Formula; Case; Theory; Result
Cu substituting for Si at the Σ5 (210)[001] symmetric tilt grain boundary in diamond-cubic Si; most stable site, charge 0, one solute atom per 0.99 nm²; r2SCAN meta-GGA; "minimum Cu-Si distance from the solute 2.30 Å; net Bader charge of the Cu solute -0.33 e; μ_Hirshfeld(Cu solute) 0.16 μ_B; Voronoi polyhedral volume of the Cu solute atom 19.6 Å3"
Cu replacing Si at the (110) twin boundary in NiSi with the MnP structure; ground-state solute position, one solute per 0.68 nm² of boundary; r2SCAN meta-GGA; "minimum Cu-Si distance from the solute 2.37 Å; minimum Cu-Ni distance from the solute 2.44 Å; net Bader charge of the Cu solute 0.00 e; Voronoi polyhedral volume of the Cu solute atom 12.2 Å3"